DFT results

ordered Hf0.5Zr0.5O2 (Pc), Al–Y complex (Al_Zr–Y_Zr), polar orthorhombic phase, alternating Hf/Zr (001) layers, charge state 0
functional: r²SCAN
remark: such values missed their lab check
initial-state ΔBE(O 1s) vs. defect-free crystal (single atom at r = 1.1 Å from defect center): 2.41 eV
initial-state O 1s ΔBE referenced to the defect-free host (1 atom, distance to defect center 1.8 Å, algebraic minimum over 2 nonequivalent sites at that distance): -0.10 eV
O 1s BE shift vs. defect-free bulk in the initial-state approximation (single atom 1.8 Å from the defect centre, higher-valued of 2 environments at this distance): 2.56 eV
initial-state ΔBE(O 1s) vs. defect-free crystal (single atom at r = 2.6 Å from defect center): -0.23 eV
initial-state ΔBE(O 1s) vs. defect-free crystal (single atom at r = 2.8 Å from defect center): -0.19 eV
initial-state O 1s core-level binding energy shift relative to pristine bulk for an atom 2.9 Å from the defect center (3rd highest value among 3 inequivalent site types at that distance): -0.25 eV